Crystal  Space group  Case  Method  Remark  Reduction in lattice thermal conductivity at 300 K [%]  Added lattice thermal resistivity Δ(1/κ_L) at 300 K [m K/kW]
4H-silicon carbide  -  gallium on the carbon site, 4H, C(h) site, charge state +2, 3 unpaired electrons, free-carrier scattering neglected, defect concentration 1×10²⁰ cm⁻³, directionally averaged  PBEsol (partly with r²SCAN force constants) + T-matrix and Boltzmann transport  the same calculation in r2SCAN missed its lab check on dopants that give free carriers; the defect's scattering is probably a little low; leaves out scattering by the defect's spin or reorientation; from a small supercell, whose images affect the defect strongly  64  4.1
C  Fd-3m  Li on C's site, charge +1, 2 unpaired electrons, Li relaxed off the site, no free-carrier scattering, 1e20 defects/cm³  PBEsol (partly with r²SCAN force constants) + T-matrix and Boltzmann transport  the same calculation in r2SCAN missed its lab check on dopants that give free carriers; leaves out scattering by the defect's spin or reorientation; from a small supercell, whose images affect the defect strongly; rough, as a distortion around the defect is nearly unstable  73  1.2
beta-Ga2O3  C2/m  As on Ga's site, octahedral Ga site, charge +2, no free-carrier scattering, 1e20 defects/cm³, averaged over directions  PBEsol (partly with r²SCAN force constants) + T-matrix and Boltzmann transport  the same calculation in r2SCAN missed its lab check on dopants that give free carriers; the defect's scattering is probably a little low; probably a little high, from the phonon mesh  7.4  4.7